Calculated properties

Within GGA-PBEsol, MoZrCN (#123) (in the HfZrCN lattice) is found to have a theoretical band gap of 0.00 eV.